{"compound": "Ba2TiTaO6 (barium titanium tantalum oxide)", "space_group": "P4/mmm", "system": "neutral Ba monovacancy (VBa), 30-atom simulation cell, with respect to the elemental phases", "method": "PBEsol", "formation enthalpy [eV]": 3.4}
{"compound": "NaZnSb", "space_group": "P4/nmm", "system": "(100) surface, 6.6 Å film", "method": "LDA", "density of states N(E) averaged over approximately EF ± 0.2 eV [states/eV per atom]": 0.092}
{"compound": "CNbOV (11-20)", "space_group": "R3m", "system": "6.1 Å thick layer", "method": "PBEsol", "surface energy σ [J m⁻²]": 2.6}
{"compound": "GaAlN2 (gallium aluminum nitride)", "space_group": "Cm", "system": "(010) facet, 6.3 Å thick layer", "method": "PBE", "ionisation energy [eV]": 5.9}
{"compound": "MoPt2 intermetallic", "system": "slab cut parallel to the (001) plane, ~12 Å thick, outermost Pt replaced by Pd", "method": "optB88-vdW", "density of states N(E) averaged over approximately EF ± 0.2 eV [states/eV per atom]": 0.926}
{"compound": "VTaC2", "space_group": "R-3m", "system": "Mo substituting for V, 25% Mo", "method": "PBE", "lattice constant a [angstrom]": 3.097, "lattice constant c [angstrom]": 14.96, "average distance from the dopant site to its 6 nearest neighbors [angstrom]": 2.178, "volume change per atom [%]": 1.734}
{"compound": "Pb5S3SeTe (11-20)", "space_group": "R3m", "system": "4.3 Å thick layer", "method": "HSEsol", "computed Eg [eV]": 2.1}
{"compound": "scandium trichloride", "space_group": "R-3", "system": "Se-for-Cl substitution (SeCl), doped at 1 in 24, biaxially strained by +1.5% in the (0001) plane", "method": "r2SCANh", "computed energy gap between occupied and unoccupied states [eV]": 2.091, "total spin magnetic moment of the cell [Bohr magnetons]": 1, "maximum local spin moment [Bohr magnetons]": 0.570}
{"compound": "TiMoC2 (titanium molybdenum carbide)", "space_group": "R-3m", "system": "neutral Ti on the Mo site (TiMo), supercell of 28 atoms", "method": "SCAN", "density of states N(E) averaged over approximately EF ± 0.4 eV [states/eV per atom]": 0.338}
{"compound": "Fe2P-type GePt2 (10-10)", "system": "11.8 Å thick layer", "method": "PBEsol", "computed Eg [eV]": 0.0}
{"compound": "InGa2As3", "space_group": "Imm2", "system": "(100) surface, 4.1 Å film", "method": "r2SCAN+D3(BJ)-ATM", "electron affinity [eV]": 3.5}
{"compound": "magnesium difluoride (001)", "space_group": "Pa-3", "system": "7.5 Å thick layer", "method": "PBE0@PBE", "computed direct gap Eg,dir [eV]": 8.382, "lab value": "bulk MgF2 (P42/mnm): band gap = 12.2 eV"}
{"compound": "Mn2CoIrSi2 (manganese cobalt iridium silicide)", "space_group": "Pmc21", "method": "PET-OMat-S (machine-learned potential)", "Hill shear modulus [GPa]": 73.14, "modulus of elasticity (Hill average) [GPa]": 189.4, "highest phonon frequency at q = 0 for the cell used in the calculation [cm-1]": 422.1, "alloy formation enthalpy from the Pnma parent compounds MnCoSi and MnIrSi [meV per atom]": 11.23, "ν (Hill average)": 0.295, "polycrystalline longitudinal sound velocity [km s⁻¹]": 5.314}
{"compound": "RuNiSi2 (ruthenium nickel silicide)", "system": "slab cut parallel to the (110) plane, ~8 Å thick", "method": "PBEsol", "electron work function [eV]": 4.8}
{"compound": "karrooite (magnesium dititanate)", "method": "PBE", "ΔHf [eV atom⁻¹]": -3.0, "lab value": "formation enthalpy = -2509.3 kJ/mol (298 K, solution calorimetry)"}
{"compound": "SrCuP (strontium copper phosphide)", "space_group": "P63/mmc", "method": "PBEsol", "density of states N(E) averaged over approximately EF ± 0.4 eV [states/eV per atom]": 0.156}
{"compound": "Cd7S5Te2", "space_group": "Cm", "system": "Sb-for-Te substitution (SbTe) (site 2 of 2), site fraction 1/6", "method": "LDA", "lattice constant a [angstrom]": 7.224, "unit cell dimension b [angstrom]": 4.171, "lattice constant c [angstrom]": 24.41, "average distance from the dopant site to its 4 nearest neighbors [angstrom]": 2.685, "volume change per atom [%]": -0.296}
{"compound": "zircon-type ZrSiO4", "system": "neutral Si monovacancy (VSi), supercell of 36 atoms", "method": "PBEsol", "total spin magnetic moment of the cell [Bohr magnetons]": 4, "maximum local spin moment [Bohr magnetons]": 0.709}
{"compound": "HfZr2TiO8", "space_group": "P-42m", "system": "N substituting for O (3-fold site), 12.5% N", "method": "PBE", "total spin magnetic moment of the cell [Bohr magnetons]": 1, "maximum local spin moment [Bohr magnetons]": 0.509}
{"compound": "Al4GaIn2N8Sc", "space_group": "Cm", "method": "mBJ", "electron effective mass m* [mₑ]": 0.30}
{"compound": "scandium orthoaluminate", "space_group": "R-3", "system": "neutral O monovacancy (VO), 40-atom simulation cell, with respect to the elemental phases", "method": "r2SCAN", "remark": "doubtful: it includes the strain energy of another functional's geometry", "formation enthalpy [eV]": 7.3}
{"compound": "Al3GaN4 (aluminum gallium nitride)", "space_group": "P-43m", "method": "CHGNet 0.3.0 (machine-learned potential)", "alloy formation enthalpy from the F-43m parent compounds GaN and AlN [meV per atom]": -13.06}
{"compound": "MgCuSn intermetallic", "space_group": "F-43m", "system": "(110) facet, 11.0 Å thick layer", "method": "LDA", "electron work function [eV]": 4.5}
{"compound": "GeBiSbTe4", "space_group": "R3m", "system": "sheet, 2 layers", "method": "HSEsol", "computed direct gap Eg,dir [eV]": 0.747, "lab value": "bulk GeBiSbTe4 (trigonal, R-3m): band gap = 0.2 eV"}